Computed values

antimony cluster of 4 atoms on Ru(0001) precovered with a complete H layer in fcc threefold hollows, lowest heaped or upright form | r2SCAN+rVV10 | shortest Sb-Sb distance in the cluster: 2.84 Å | shortest adsorbate–H(surface) distance: 2.28 Å | Bader net charge on the supported cluster (positive = electron-deficient): 0.76 e | m_s of the cluster (Hirshfeld, net): 0.0 μB | adhesion energy relative to the free cluster frozen in its supported geometry (positive = bound): 4.95 eV